Computed values

Calculations on a (110)-oriented surface of AlRu₂Ce₂ (Cmce) (10.1-Å-thick slab) with HSE (remark: doubtful: it includes the strain energy of another functional's geometry) yield a surface energy of 1.0 J/m².
With r²SCAN, we obtain for Zn substituting for Ga (10-fold site) in ScFeGa3 (Pm-3m) (1 in 18) a substitution energy of 0.2 eV.